Formula & Symmetry & System & Theory & Remark & Result \\
\hline
monoclinic hafnium oxide & P2₁/c & Cd substituting for Hf, spin magnetic moments of 1 and 0 μB in charge states +1 and 0, respectively & r²SCAN & the same atoms are lower as another defect; the host also self-traps holes; such energies were too low in their lab check & Franck-Condon photoionization energy for hole release from charge +1 0.97 eV \\
α-quartz silica & P3₂21 & As substituting for Si complexed with a vacant O site, N↑ − N↓ equivalent to 0 μB at q = +1 and 1 μB at q = 0, higher-lying local minimum at q = 0 & HSE06 & such energies were too low in their lab check & vertical optical transition energy for electron ionization at q = 0 5.63 eV; vertical emission energy for radiative hole capture at charge state 0 2.19 eV \\